Computed values

DFT-r2SCAN predicts that Ag$_{5}$ScLa$_{4}$ (P4/mmm) has an interband ε2 (3 eV) of 7.2 and an interband ε2 (5 eV) of 4.8.
DFT-r2SCAN gives avicennite (Tl$_{2}$O$_{3}$) a computed band gap with spin-orbit coupling of 0.00 eV. When it is measured, the band gap is 1.6 eV (avicennite).
r²SCAN+rVV10 predicts that KAgUTe3 (Cmcm) has an electron mass (along c) of 1.6 m_e, an electron mass (along a) of 1.8 m_e and an electron mass (along b) of 17 m_e.
DFT-r2SCAN gives SnAl$_{2}$Au$_{2}$ (I4/mmm) a plasma frequency of 7.82 eV, a rms Fermi velocity of 11.0 ×10⁵ m/s, a resistivity times mean free path of 9.29 ×10⁻¹⁶ Ω m², a lowest plasma frequency of 6.56 eV, a highest plasma frequency of 8.38 eV and a resistivity times mean free path along best axis of 8.29 ×10⁻¹⁶ Ω m².
DFT-r2SCAN predicts that Rh$_{3}$NiGe$_{4}$ (Pm) has a field gradient Vzz (Ni) of 1.66 ×10²¹ V/m², a field gradient's asymmetry (Ni) of 0.71, a quadrupole coupling size (Ni) of 6.50 MHz and a highest NQR line (Ni) of 3.51 MHz.
DFT-HSE06 gives NH4NbO(C2O4)2·4H2O (P21/m) a computed least direct gap of 5.20 eV and a computed band gap with spin-orbit coupling of 5.19 eV.
r²SCAN+rVV10 shifted to the HSE06 gap predicts that Na$_{2}$Zn$_{2}$(C$_{2}$O$_{4}$)$_{3}$·2H$_{2}$O (P2$_{1}$/c) has an onset of direct absorption at 1 per μm of 5.43 eV, a computed onset above band gap of 0.15 eV, an onset of direct absorption at 10 per μm of 6.72 eV, a direct absorption at 589 nm of 0.00 per μm and an efficiency of an ideal solar cell 0.5 μm thick by direct absorption of 0.0 %.
DFT-r2SCAN gives Ga$_{9}$Co$_{3}$Yb$_{2}$ (Cmcm) a states at Fermi level with spin-orbit coupling of 1.08 per eV per atom.